Computed values

HSE06 run on CuZn2InS4 (I-4) finished: theoretical least direct gap = 2.03 eV, theoretical band gap with spin-orbit coupling = 2.02 eV, density = 4.38 g/cm³, energy above competing phases = 2 meV/atom
DD-r2SCANH with spin-orbit coupling run on Zn2BeO3 (Cmc21) finished: excess of the least direct gap over the band gap by DD-r2SCANH = 0.00 eV
HSE06 run on KCuO (I4/mmm) finished: theoretical band gap = 2.90 eV
r2SCAN run on MgGa2As2 (R-3m) finished: volume = 21.2 Å³ per atom
DD-r2SCANH with spin-orbit coupling run on YBiV2O8 (I-4m2) finished: excess of the least direct gap over the band gap by DD-r2SCANH = 0.14 eV
r2SCAN run on LuNi2 Laves phase finished: bulk modulus = 144 GPa
r2SCAN+rVV10 run on In2HfS3 (P21/m) finished: theoretical band gap = 0.00 eV
r2SCAN+rVV10 run on ZrTiTe3(0001) slab (P-31c) finished: work function = 3.87 eV
r2SCAN run on Pd7Sn4 (P3121), neutral tin-site vacancy finished: change of the net moment by a vacancy = 0.00 μB
HSE06 run on BiZrO4 (P-1) finished: bulk modulus in HSE06 = 135 GPa, shear modulus in HSE06 = 57 GPa, Young's modulus in HSE06 = 150 GPa
r2SCAN run on Co10GaB3 (Fm-3m), helium interstitial defect finished: binding energy of one added He atom = -2.06 eV, volume that one added He atom takes up = 3.4 Å³, change of the cell's net moment with one He atom added = -0.27 μB
r2SCAN run on NbN (P-62m) finished: magnetic moment = 0.00 μB per atom
r2SCAN run on ZrMn6GaSi5 (P-6m2) finished: formation energy = -0.38 eV per atom
r2SCAN run on Ag2SiO3 (P212121) finished: electrons' distance to the next band at their edge = 1.80 eV, holes' least distance to the next band, among the states near their edge = 0.00 eV, hole mass in the lightest direction = 1.67 mₑ, hole mass in the heaviest direction = 4.09 mₑ, distance from the holes' edge to the other spin's = 0.00 eV, holes' distance to the next band at their edge = 0.22 eV
r2SCAN+rVV10 run on seligmannite PbCuAsS3(001) slab (remark: may be polar) finished: surface energy = 0.64 J/m²
r2SCAN run on Sr4IrZn3 (Pmm2) finished: volume = 29.5 Å³ per atom
HSEsol run on Tl24CaHg7Br40 (I-4m2) finished: magnetic moment = 0.00 μB per atom
r2SCAN+rVV10 run on Pb6SiO8 (F-43m) finished: volume = 19.6 Å³ per atom
r2SCAN run on TaGe(210) slab (P213) finished: surface energy = 2.08 J/m²
r2SCAN run on Ba3Ru2O7 (I4/mmm) finished: elongation of the equilibrium shape = 1, flatness of the equilibrium shape = 1.99, share of the equilibrium shape on its main form of face = 51 %, mean surface energy of the equilibrium shape = 0.71 J/m², formation energy of a 5 nm particle = -2.099 eV per atom, sphericity of the equilibrium shape = 0.81
r2SCAN run on BaYCuFeO5 (P4mm), neutral oxygen-site vacancy, O-rich finished: formation energy = 2.78 eV
HSE06 run on AlSe (R3m) finished: theoretical band gap = 2.41 eV
r2SCAN+rVV10 run on V2C (P-3m1), (01-12) surface finished: surface energy = 3.22 J/m²
r2SCAN run on Ca4Zn3Al (Pmm2) finished: volume = 26.4 Å³ per atom